CaPdCuGa (space group R3m) by r²SCAN → calculated energy band gap 0.00 eV
Y<sub>2</sub>NiZn intermetallic, (110) slab, about 10 Å thick by HSE → calculated energy band gap 0.00 eV